Computed values

Within r2SCAN, SrZn2Ge2 [I4/mmm] is found to have a 450 nm reflectance of 46 %, a 550 nm reflectance of 57 %, a 633 nm reflectance of 66 % and a 650 nm reflectance of 66 %.
Within r2SCAN+U, Na₃Mn₂O₆ [C2] is found to have a mean atomic volume of 11.2 Å^3/atom.